Simulation summary

rigid-ion Morse (force field) gives ZrGe3O8 (P2) a G_H of 122.0 GPa, a VRH Young's modulus of 317.6 GPa, an energy relative to the composition-weighted average of GeO2 and ZrO2 in their Pbcn forms of 23.25 meV atom⁻¹, a Poisson's ratio (Hill) of 0.302, a polycrystalline longitudinal sound velocity of 8.485 km/s and a shear sound speed (polycrystalline) of 4.521 km/s.
LDA predicts that Sc2CuAuGa2 (Pmc21) (remark: doubtful: it includes the strain energy of another functional's geometry) has an energy relative to the composition-weighted average of ScCuGa and ScAuGa in their Pnma forms of 2.19 meV atom⁻¹.
HSEsol gives a (11-20)-oriented Zr2AlC surface (R-3m) (9.9 Å thin film) a calculated bandgap of 0.00 eV.
M06-HF predicts that RbSc5Se8 (C2/m) has a calculated bandgap of 6.87 eV.
r2SCAN predicts that NiSbO2 (C2221) has an average DOS within approximately ±0.4 eV of the Fermi level of 0.127 states/eV per atom, an electron spin polarization in an energy window around E_F of -65.68 % and a maximum spin magnetic moment on a single atom of 1.050 μ_B.
PBEsol gives the (11-20) surface of Sc4Ru2PdGa (R-3m) (4.5 Å film) a surface energy σ of 1.50 J m⁻².
r2SCAN gives Y5BiSc2O12 (P1) a Bi–neighbour distance averaged over the 6 closest atoms of 2.377 Å.
r2SCAN+rVV10+SOC gives a neutral N interstitial in Ir2NiCu2Al3 (Cmm2) (32-atom host supercell) an average DOS within approximately ±0.4 eV of the Fermi level of 0.470 states/eV per atom.
PET-OMat-S (machine-learned potential) gives a neutral Sr interstitial in SrCaAg2 (Pmma) (32-atom cell, from the pure elements) a defect formation energy of 2.31 eV.
PBEsol predicts that PbSn5Te6 (C2/m) has a calculated E_LUMO − E_HOMO of 0.000 eV.
r2SCAN predicts that the (110) surface of Cu7Al3 (C2/m) (3.6 Å film) (remark: doubtful: the cells may differ in a second way, such as a distortion that only some of them made, so their differences needn't come from the stated change) has a WF of 4.47 eV.
PET-OMat-S (machine-learned potential) gives a Te-on-S substitution (site 2 of 3) in wurtzite-stannite copper zinc germanium sulfide (Pmn21) (on 1 of 16 sublattice sites) a substitution energy E_sub of 1.04 eV.
r2SCAN predicts that a (110)-oriented TaMn5Al4 surface (P4/mmm) (8.4 Å thin film) has a WF of 4.62 eV.
r2SCAN predicts that Cu4GaP10 (R3m) has an a of 7.059 Å and a c of 17.57 Å.
PBEsol predicts that a (100)-oriented NbNi8 surface (I4/mmm) (7.5 Å thin film) has a surface energy σ of 2.78 J m⁻².
r2SCAN+rVV10 gives a Ni-on-In substitution in NaCl-type indium arsenide (on 1 of 16 sublattice sites) (remark: doubtful) a substitution energy E_sub of 0.50 eV.